First-principles data

MoNi2Ru (P4/mmm)
functional: DFT-PBEsol
resistivity times mean free path, ρλ (mean over directions): 4.934 10⁻¹⁶ Ω m²
resistivity times mean free path, ρλ (in the basal plane): 4.543 10⁻¹⁶ Ω m²
resistivity times mean free path, ρλ (along c): 5.958 10⁻¹⁶ Ω m²
Poisson's ratio (Hill average): 0.315
longitudinal speed of sound in a polycrystal: 6.339 km/s
transverse speed of sound in a polycrystal: 3.296 km/s

HfZrMoRh (P4mm)
functional: DFT-PBEsol
resistivity times mean free path, ρλ (mean over directions): 10.75 10⁻¹⁶ Ω m²
resistivity times mean free path, ρλ (in the basal plane): 9.969 10⁻¹⁶ Ω m²
resistivity times mean free path, ρλ (along c): 12.75 10⁻¹⁶ Ω m²
Poisson's ratio (Hill average): 0.354
longitudinal speed of sound in a polycrystal: 4.797 km/s
transverse speed of sound in a polycrystal: 2.283 km/s